TiB (Cmcm) by DFT-LDA (remark: doubtful: it includes the strain energy of another functional's geometry) => formation energy -0.87 eV/atom; vs experiment: TiB (Pnma): formation enthalpy = -158.8 kJ/mol (literature value)